rhombohedral Na4Ce3MnSe8 [R-3m] by r2SCAN+rVV10 -> band centre from the Fermi level (filled shells, Ce 4f) -0.56 eV
tetragonal YFeC [P42/mmc] by DFT (r2SCAN) -> band centre from the Fermi level (filled shells, Fe 3d) -2.05 eV, band centre from the Fermi level (filled shells, C 2p) -2.70 eV
tetragonal VCrPd4 [P4/mmm] by DFT (r2SCAN) -> band centre from the Fermi level (filled shells, V 3d) -1.63 eV, band centre from the Fermi level (filled shells, Cr 3d) -2.02 eV, band centre from the Fermi level (filled shells, Pd 4d) -3.13 eV
cubic Ba2ZrVS6 [Fm-3m] by DFT (r2SCAN) -> band centre from the Fermi level (filled shells, S 3p) -2.50 eV
tetragonal Mn6AlGe [P4/mmm] by DFT (r2SCAN) -> band centre from the Fermi level (filled shells, Ge 4p) -4.20 eV
NbO2 [P21/c] by DFT (r2SCAN) -> band centre from the Fermi level (filled shells, Nb 4d) -4.79 eV, band centre from the Fermi level (filled shells, O 2p) -5.29 eV
orthorhombic RbCuUS3 [Cmcm] by DFT (r2SCAN) -> band centre from the Fermi level (filled shells, U 5f) -1.11 eV, electrons per atom (filled shells, S 3p) 4.7, band centre from the Fermi level (filled shells, S 3p) -3.67 eV
NiPt5Bi [P4/mmm] by DFT (r2SCAN) -> band centre from the Fermi level (filled shells, Bi 6p) -4.06 eV